Computed values

Within r²SCAN, Er4Ni3Ga (space group Pmm2) is found to have a formation energy of -0.51 eV/atom.